Computed values

Calculations on a Pt interstitial (Ptᵢ) in low quartz (silicon(IV) oxide) (charge state 0) with DFT-r2SCAN yield a Bader atomic charge at a single O site (distance to defect centre: 2.0 Å) of -1.44 e, a Bader atomic charge at a single O site (distance to defect centre: 2.1 Å) of -1.53 e, a Bader atomic charge at a single Si site (distance to defect centre: 2.3 Å) of 3.14 e, a Bader atomic charge at a single Si site (distance to defect centre: 2.7 Å) of 3.22 e, an average Bader charge of 2 O atoms 2.9 Å from the defect center of -1.62 e and an average Bader charge of 2 O atoms 3.0 Å from the defect center of -1.62 e.